Q: What does r2SCAN give for Cu5Ge (#12)?
A: The volume is 12.0 Å^3/atom.